Formula	Symmetry	Method	Result
CuNiS2	P-4m2	r²SCAN	principal component of the electric field gradient at the copper site -0.90 ×10²¹ V/m²; quadrupole asymmetry parameter for copper 0.00; absolute value of eQV_zz/h at the copper nucleus 4.76 MHz; highest nuclear quadrupole resonance frequency of copper 2.38 MHz; principal component of the electric field gradient at the nickel site -0.52 ×10²¹ V/m²; quadrupole asymmetry parameter for nickel 0.21
tetragonal YScRu	No. 107	r²SCAN	principal component of the electric field gradient at the yttrium site -2.77 ×10²¹ V/m²; quadrupole asymmetry parameter for yttrium 0.00; principal component of the electric field gradient at the scandium site 1.25 ×10²¹ V/m²; quadrupole asymmetry parameter for scandium 0.00; absolute value of eQV_zz/h at the scandium nucleus 6.64 MHz; highest nuclear quadrupole resonance frequency of scandium 1.42 MHz
MgZn2-type YTc2	-	r²SCAN	principal component of the electric field gradient at the yttrium site 0.51 ×10²¹ V/m²; quadrupole asymmetry parameter for yttrium 0.00
cubic MnInCr4S8	No. 216	r²SCAN	principal component of the electric field gradient at the manganese site 0.00 ×10²¹ V/m²; principal component of the electric field gradient at the indium site 0.00 ×10²¹ V/m²; principal component of the electric field gradient at the chromium site -0.87 ×10²¹ V/m²; quadrupole asymmetry parameter for chromium 0.00; absolute value of eQV_zz/h at the chromium nucleus 3.16 MHz; highest nuclear quadrupole resonance frequency of chromium 1.58 MHz
orthorhombic V3FeRh2	No. 65	r²SCAN	principal component of the electric field gradient at the iron site -0.34 ×10²¹ V/m²; quadrupole asymmetry parameter for iron 0.39
matlockite-type LaOCl	-	r²SCAN	principal component of the electric field gradient at the lanthanum site 5.90 ×10²¹ V/m²; quadrupole asymmetry parameter for lanthanum 0.00; absolute value of eQV_zz/h at the lanthanum nucleus 29.4 MHz; highest nuclear quadrupole resonance frequency of lanthanum 6.30 MHz; principal component of the electric field gradient at the oxygen site 0.169 ×10²¹ V/m²; quadrupole asymmetry parameter for oxygen 0.00
BaPd2InSb	P4/nmm	r²SCAN+rVV10	principal component of the electric field gradient at the barium site -1.04 ×10²¹ V/m²; quadrupole asymmetry parameter for barium 0.00; absolute value of eQV_zz/h at the barium nucleus 5.96 MHz; highest nuclear quadrupole resonance frequency of barium 2.98 MHz; principal component of the electric field gradient at the indium site -5.61 ×10²¹ V/m²; quadrupole asymmetry parameter for indium 0.00
monoclinic K2USb2Se6	No. 12	r²SCAN+rVV10	principal component of the electric field gradient at the potassium site -1.34 ×10²¹ V/m²; quadrupole asymmetry parameter for potassium 0.34; absolute value of eQV_zz/h at the potassium nucleus 1.95 MHz; highest nuclear quadrupole resonance frequency of potassium 0.992 MHz; principal component of the electric field gradient at the antimony site -3.40 ×10²¹ V/m²; quadrupole asymmetry parameter for antimony 0.50
monoclinic FePt8Zn2	No. 12	r²SCAN	principal component of the electric field gradient at the iron site -2.68 ×10²¹ V/m²; quadrupole asymmetry parameter for iron 0.21; principal component of the electric field gradient at the zinc site -2.31 ×10²¹ V/m²; quadrupole asymmetry parameter for zinc 0.20; absolute value of eQV_zz/h at the zinc nucleus 6.82 MHz; highest nuclear quadrupole resonance frequency of zinc 2.03 MHz
orthorhombic LaYAu2	No. 38	r²SCAN	principal component of the electric field gradient at the lanthanum site 3.87 ×10²¹ V/m²; quadrupole asymmetry parameter for lanthanum 0.58; absolute value of eQV_zz/h at the lanthanum nucleus 19.3 MHz; highest nuclear quadrupole resonance frequency of lanthanum 3.99 MHz; principal component of the electric field gradient at the yttrium site -1.43 ×10²¹ V/m²; quadrupole asymmetry parameter for yttrium 0.51
orthorhombic BaSrGe3	No. 63	r²SCAN	principal component of the electric field gradient at the barium site 2.52 ×10²¹ V/m²; quadrupole asymmetry parameter for barium 0.91; absolute value of eQV_zz/h at the barium nucleus 14.4 MHz; highest nuclear quadrupole resonance frequency of barium 8.11 MHz; principal component of the electric field gradient at the strontium site 1.66 ×10²¹ V/m²; quadrupole asymmetry parameter for strontium 0.07
tetragonal AgMn2InSe4	No. 121	r²SCAN+rVV10	principal component of the electric field gradient at the indium site -2.26 ×10²¹ V/m²; quadrupole asymmetry parameter for indium 0.00; absolute value of eQV_zz/h at the indium nucleus 42.2 MHz; highest nuclear quadrupole resonance frequency of indium 7.03 MHz; principal component of the electric field gradient at the selenium site 14.2 ×10²¹ V/m²; quadrupole asymmetry parameter for selenium 0.07
Nb3CoAl3Si2	P-62m	r²SCAN	principal component of the electric field gradient at the silicon site -1.37 ×10²¹ V/m²; quadrupole asymmetry parameter for silicon 0.00
hexagonal SmZnTl	No. 194	r²SCAN	principal component of the electric field gradient at the zinc site 5.70 ×10²¹ V/m²; quadrupole asymmetry parameter for zinc 0.00; absolute value of eQV_zz/h at the zinc nucleus 16.8 MHz; highest nuclear quadrupole resonance frequency of zinc 5.04 MHz; principal component of the electric field gradient at the thallium site 12.5 ×10²¹ V/m²; quadrupole asymmetry parameter for thallium 0.00
tetragonal CaIrGeSi2	No. 107	r²SCAN	principal component of the electric field gradient at the calcium site 0.72 ×10²¹ V/m²; quadrupole asymmetry parameter for calcium 0.00; absolute value of eQV_zz/h at the calcium nucleus 0.707 MHz; highest nuclear quadrupole resonance frequency of calcium 0.151 MHz; principal component of the electric field gradient at the germanium site -9.61 ×10²¹ V/m²; quadrupole asymmetry parameter for germanium 0.00
monoclinic AgGaOS	No. 14	r²SCAN	principal component of the electric field gradient at the silver site 13.1 ×10²¹ V/m²; quadrupole asymmetry parameter for silver 0.71; principal component of the electric field gradient at the gallium site 7.37 ×10²¹ V/m²; quadrupole asymmetry parameter for gallium 0.75; absolute value of eQV_zz/h at the gallium nucleus 30.5 MHz; highest nuclear quadrupole resonance frequency of gallium 16.6 MHz